Computed values

TaHCp2(NH) adsorbed on N-terminated ε-TaN(10-11)
functional: rev-vdW-DF2
internal Ta-H bond length of the adsorbate: 1.80 Å
internal Ta-N bond length of the adsorbate: 2.04 Å